First-principles data

With r2SCAN, we obtain for a dilute Fe impurity in Co₈Pd (I4/mmm) a solution enthalpy ΔH_sol of iron of -0.31 eV, a ΔH_sol(Fe) at saturation of 0.33 eV and a misfit volume of Fe of -3.9 Å3. With r2SCAN, we obtain for the (210) surface of BiPtTe (P213) a surface formation energy of 0.46 J m-2. Calculations on HfV₃O₉ (P2₁/c) (element: O) with r²SCAN+U yield an O vacancy formation energy E_vac at the surface of 2.57 eV. Calculations on a SbTe₂(01-13) slab (P-3m1) with RPBE yield an E_ads(H) from RPBE of 0.41 eV. Calculations on LiRhBi (P4/nmm) with r2SCAN yield a density ρ of 9.16 g/cc, a decomposition energy (negative if stable) of -41 meV atom⁻¹, a cohesive energy of 3.51 eV per atom and a total DOS at the Fermi energy of 0.51 per eV per atom. With r2SCAN, we obtain for In₁₂(PClF₅)(PF₆)₁₁ (Cm) a total magnetic moment per atom of 0.00 μB per atom. With r²SCAN+rVV10, we obtain for AgSbSe (Pnma) a G-modulus of 9 GPa and an elastic modulus (E) of 24 GPa. Calculations on Ba2Nb2O7 (Cmc21) with HSE06 yield a total magnetic moment per atom of 0.00 μB per atom. Calculations on an YPt₂Sn(0001) slab (P6₃/mmc) with r²SCAN+rVV10 yield a surface formation energy of 1.69 J m-2. Calculations on RhTe₇Se₃₂ (P1) with r²SCAN+rVV10 yield a ΔE_f of 0.08 eV per atom. Calculations on the (111) surface of L12 Cu3Au (Pm-3m) with r2SCAN (remark: on (111), O next to Cu, H to Au and Cu) yield an energy barrier for H₂O dissociation from the molecularly adsorbed state (r²SCAN) of 1.16 eV, a r2SCAN H₂O(g) dissociative chemisorption barrier of 0.85 eV and a r2SCAN saddle-point energy for H₂O dissociation of 0.851 eV. Calculations on K₂Se₂O₇ (C2/c) with r2SCAN yield a theoretical bandgap of 4.03 eV. With r²SCAN+U+rVV10, we obtain for SrMg₃Cr₈F₄₈ (P-1) a ΔE_f of -2.62 eV per atom. With r2SCAN, we obtain for Co₇Pt₆ (R-3m) a theoretical bandgap of 0.00 eV. Calculations on K₂TeS₃ (P-3) with r²SCAN+rVV10, without spin-orbit coupling, over all directions yield a conduction-band effective mass of 2.56 m0. Calculations on AgNO₃ (R-3c) with a search for surface states (r²SCAN) (remark: may differ on a face or cut of like energy) yield a theoretical surface electronic gap from a semilocal exchange-correlation functional of 2.23 eV. With r²SCAN+rVV10, we obtain for a Na₇Al₂Sb₅(001) slab (P2₁/m) a surface formation energy of 0.51 J m-2. Calculations on AuCu3-type ThSn₃ with r²SCAN+rVV10 yield a total magnetic moment per atom of 0.00 μB per atom. With HSE06, we obtain for HfSnO₄ (Cmmm) a minimum direct CB1–CB2 splitting near the CBM (HSE06, up to 5 eV) of 2.06 eV. Calculations on a ZnC₂Se₂O₆F₆(0001) slab (R-3) with HSE06, as a correction to r²SCAN+rVV10 yield a HSE06-calculated ionization energy (IE) of 8.09 eV and an EA (HSE06, most stable surface) of 2.38 eV. With r²SCAN+rVV10, we obtain for TcCd11As24 (C222) a ΔE_f of -0.06 eV per atom. With r2SCAN, we obtain for a Ho₃GaO₆(110) slab (Cmc2₁) (remark: 4f levels left out) a χ (semilocal DFT) of 1.38 eV and an ionisation energy I at the semilocal level of 5.67 eV. With r²SCAN+rVV10, we obtain for HfNbC₂ (R-3m) a total magnetic moment per atom of 0.00 μB per atom. Calculations on Nb₂H (C222) with r²SCAN+rVV10 yield a G-modulus of 39 GPa and an elastic modulus (E) of 110 GPa.